Simulation summary

Crystal	Space group	Functional	Result
ordered CdTe$_{0.5}$S$_{0.5}$	I$\bar{4}$2d	r2SCAN+rVV10	square root of the c-axis mean-square displacement (MSD) of Cd at 298 K 0.145 Å; root-mean-square displacement of cadmium perpendicular to the c axis at 298 K 0.146 Å; square root of the c-axis mean-square displacement (MSD) of Te at 298 K 0.132 Å; root-mean-square displacement of tellurium perpendicular to the c axis at 298 K 0.128 Å; square root of the c-axis mean-square displacement (MSD) of S at 298 K 0.121 Å; root-mean-square displacement of sulfur perpendicular to the c axis at 298 K 0.126 Å
CaMg$_{6}$VO$_{8}$	P4/mmm	r2SCAN+U	square root of the c-axis mean-square displacement (MSD) of O at 298 K 0.070 Å; root-mean-square displacement of oxygen perpendicular to the c axis at 298 K 0.068 Å
SrLaCuTe$_{2}$Se	Cmcm	r2SCAN+rVV10	rms displacement u$_{rms}$ of Sr along [100] at T = 298 K 0.099 Å; b-axis RMS displacement of Sr at 298 K 0.113 Å; square root of the c-axis mean-square displacement (MSD) of Sr at 298 K 0.149 Å; rms displacement u$_{rms}$ of La along [100] at T = 298 K 0.088 Å; b-axis RMS displacement of La at 298 K 0.107 Å; square root of the c-axis mean-square displacement (MSD) of La at 298 K 0.091 Å
MnP-type molybdenum monoarsenide	-	r2SCAN	rms displacement u$_{rms}$ of Mo along [100] at T = 298 K 0.060 Å; b-axis RMS displacement of Mo at 298 K 0.069 Å; square root of the c-axis mean-square displacement (MSD) of Mo at 298 K 0.059 Å; rms displacement u$_{rms}$ of As along [100] at T = 298 K 0.066 Å; b-axis RMS displacement of As at 298 K 0.063 Å; square root of the c-axis mean-square displacement (MSD) of As at 298 K 0.065 Å
kyanite (Al$_{2}$SiO$_{5}$)	P$\bar{1}$	r2SCAN	rms displacement u$_{rms}$ of O along [100] at T = 298 K 0.061 Å; b-axis RMS displacement of O at 298 K 0.062 Å; square root of the c-axis mean-square displacement (MSD) of O at 298 K 0.059 Å
HfPN$_{3}$	C2/c	r2SCAN	rms displacement u$_{rms}$ of N along [100] at T = 298 K 0.062 Å; b-axis RMS displacement of N at 298 K 0.068 Å; square root of the c-axis mean-square displacement (MSD) of N at 298 K 0.064 Å
BaCaMgSbAs	Cmc2$_{1}$	r2SCAN+rVV10	rms displacement u$_{rms}$ of As along [100] at T = 298 K 0.094 Å; b-axis RMS displacement of As at 298 K 0.095 Å; square root of the c-axis mean-square displacement (MSD) of As at 298 K 0.093 Å
Sr3CaIr2O9	P21/c	r2SCAN	rms displacement u$_{rms}$ of Sr along [100] at T = 298 K 0.090 Å; b-axis RMS displacement of Sr at 298 K 0.092 Å; square root of the c-axis mean-square displacement (MSD) of Sr at 298 K 0.088 Å; rms displacement u$_{rms}$ of Ca along [100] at T = 298 K 0.067 Å; b-axis RMS displacement of Ca at 298 K 0.069 Å; square root of the c-axis mean-square displacement (MSD) of Ca at 298 K 0.068 Å
Cs2ZnH4	Pnma	r2SCAN	rms displacement u$_{rms}$ of H along [100] at T = 298 K 0.221 Å; b-axis RMS displacement of H at 298 K 0.220 Å; square root of the c-axis mean-square displacement (MSD) of H at 298 K 0.224 Å
La$_{3}$AlVSe$_{7}$	P6$_{3}$	r2SCAN+rVV10	square root of the c-axis mean-square displacement (MSD) of Se at 298 K 0.097 Å; root-mean-square displacement of selenium perpendicular to the c axis at 298 K 0.096 Å
YIrSi	Pnma	r2SCAN	rms displacement u$_{rms}$ of Si along [100] at T = 298 K 0.067 Å; b-axis RMS displacement of Si at 298 K 0.065 Å; square root of the c-axis mean-square displacement (MSD) of Si at 298 K 0.084 Å
Rb$_{2}$Mn$_{3}$S$_{4}$	Ibam	r2SCAN+rVV10	rms displacement u$_{rms}$ of Rb along [100] at T = 298 K 0.145 Å; b-axis RMS displacement of Rb at 298 K 0.136 Å; square root of the c-axis mean-square displacement (MSD) of Rb at 298 K 0.136 Å; rms displacement u$_{rms}$ of Mn along [100] at T = 298 K 0.106 Å; b-axis RMS displacement of Mn at 298 K 0.108 Å; square root of the c-axis mean-square displacement (MSD) of Mn at 298 K 0.115 Å
NaNd$_{2}$OsO$_{6}$	P2$_{1}$/c	r2SCAN	rms displacement u$_{rms}$ of Na along [100] at T = 298 K 0.087 Å; b-axis RMS displacement of Na at 298 K 0.085 Å; square root of the c-axis mean-square displacement (MSD) of Na at 298 K 0.082 Å; rms displacement u$_{rms}$ of Nd along [100] at T = 298 K 0.077 Å; b-axis RMS displacement of Nd at 298 K 0.068 Å; square root of the c-axis mean-square displacement (MSD) of Nd at 298 K 0.077 Å
neodymium oxyhydride (NdHO)	P4/nmm	r2SCAN	square root of the c-axis mean-square displacement (MSD) of Nd at 298 K 0.067 Å; root-mean-square displacement of neodymium perpendicular to the c axis at 298 K 0.067 Å; square root of the c-axis mean-square displacement (MSD) of O at 298 K 0.080 Å; root-mean-square displacement of oxygen perpendicular to the c axis at 298 K 0.076 Å; square root of the c-axis mean-square displacement (MSD) of H at 298 K 0.142 Å; root-mean-square displacement of hydrogen perpendicular to the c axis at 298 K 0.147 Å
Aurivillius-phase strontium bismuth niobate	Cmc2$_{1}$	r2SCAN	rms displacement u$_{rms}$ of Nb along [100] at T = 298 K 0.074 Å; b-axis RMS displacement of Nb at 298 K 0.059 Å; square root of the c-axis mean-square displacement (MSD) of Nb at 298 K 0.059 Å; rms displacement u$_{rms}$ of O along [100] at T = 298 K 0.096 Å; b-axis RMS displacement of O at 298 K 0.095 Å; square root of the c-axis mean-square displacement (MSD) of O at 298 K 0.094 Å
Sr$_{3}$Co$_{2}$O$_{5}$Cl$_{2}$	Imm2	r2SCAN+U	rms displacement u$_{rms}$ of Sr along [100] at T = 298 K 0.088 Å; b-axis RMS displacement of Sr at 298 K 0.101 Å; square root of the c-axis mean-square displacement (MSD) of Sr at 298 K 0.087 Å; rms displacement u$_{rms}$ of Co along [100] at T = 298 K 0.072 Å; b-axis RMS displacement of Co at 298 K 0.086 Å; square root of the c-axis mean-square displacement (MSD) of Co at 298 K 0.076 Å
Cs2Au2SnS4	Fddd	r2SCAN+rVV10	rms displacement u$_{rms}$ of Cs along [100] at T = 298 K 0.180 Å; b-axis RMS displacement of Cs at 298 K 0.164 Å; square root of the c-axis mean-square displacement (MSD) of Cs at 298 K 0.158 Å; rms displacement u$_{rms}$ of Au along [100] at T = 298 K 0.126 Å; b-axis RMS displacement of Au at 298 K 0.150 Å; square root of the c-axis mean-square displacement (MSD) of Au at 298 K 0.150 Å
Eu(OH)I	C2/m	r2SCAN	rms displacement u$_{rms}$ of H along [100] at T = 298 K 0.150 Å; b-axis RMS displacement of H at 298 K 0.227 Å; square root of the c-axis mean-square displacement (MSD) of H at 298 K 0.253 Å; rms displacement u$_{rms}$ of I along [100] at T = 298 K 0.132 Å; b-axis RMS displacement of I at 298 K 0.152 Å; square root of the c-axis mean-square displacement (MSD) of I at 298 K 0.152 Å
Ca4SbNTe	Cmcm	r2SCAN+rVV10	rms displacement u$_{rms}$ of Ca along [100] at T = 298 K 0.099 Å; b-axis RMS displacement of Ca at 298 K 0.098 Å; square root of the c-axis mean-square displacement (MSD) of Ca at 298 K 0.100 Å; rms displacement u$_{rms}$ of Sb along [100] at T = 298 K 0.093 Å; b-axis RMS displacement of Sb at 298 K 0.085 Å; square root of the c-axis mean-square displacement (MSD) of Sb at 298 K 0.093 Å
K$_{2}$SnAs$_{2}$S$_{6}$	P$\bar{3}$	r2SCAN+rVV10	square root of the c-axis mean-square displacement (MSD) of K at 298 K 0.134 Å; root-mean-square displacement of potassium perpendicular to the c axis at 298 K 0.184 Å; square root of the c-axis mean-square displacement (MSD) of Sn at 298 K 0.126 Å; root-mean-square displacement of tin perpendicular to the c axis at 298 K 0.094 Å; square root of the c-axis mean-square displacement (MSD) of As at 298 K 0.117 Å; root-mean-square displacement of arsenic perpendicular to the c axis at 298 K 0.117 Å
sodium selenate (Na$_{2}$SeO$_{4}$)	Fddd	r2SCAN	rms displacement u$_{rms}$ of Na along [100] at T = 298 K 0.128 Å; b-axis RMS displacement of Na at 298 K 0.147 Å; square root of the c-axis mean-square displacement (MSD) of Na at 298 K 0.122 Å; rms displacement u$_{rms}$ of Se along [100] at T = 298 K 0.092 Å; b-axis RMS displacement of Se at 298 K 0.103 Å; square root of the c-axis mean-square displacement (MSD) of Se at 298 K 0.095 Å
Y$_{2}$HfO$_{5}$	Pnma	r2SCAN	rms displacement u$_{rms}$ of Y along [100] at T = 298 K 0.069 Å; b-axis RMS displacement of Y at 298 K 0.063 Å; square root of the c-axis mean-square displacement (MSD) of Y at 298 K 0.066 Å; rms displacement u$_{rms}$ of Hf along [100] at T = 298 K 0.058 Å; b-axis RMS displacement of Hf at 298 K 0.054 Å; square root of the c-axis mean-square displacement (MSD) of Hf at 298 K 0.060 Å
ZnH$_{2}$Se$_{2}$O$_{8}$	P2$_{1}$/c	r2SCAN	rms displacement u$_{rms}$ of Se along [100] at T = 298 K 0.099 Å; b-axis RMS displacement of Se at 298 K 0.094 Å; square root of the c-axis mean-square displacement (MSD) of Se at 298 K 0.110 Å; rms displacement u$_{rms}$ of O along [100] at T = 298 K 0.138 Å; b-axis RMS displacement of O at 298 K 0.135 Å; square root of the c-axis mean-square displacement (MSD) of O at 298 K 0.140 Å
BeGeN$_{2}$	Pna2$_{1}$	r2SCAN	rms displacement u$_{rms}$ of N along [100] at T = 298 K 0.057 Å; b-axis RMS displacement of N at 298 K 0.057 Å; square root of the c-axis mean-square displacement (MSD) of N at 298 K 0.056 Å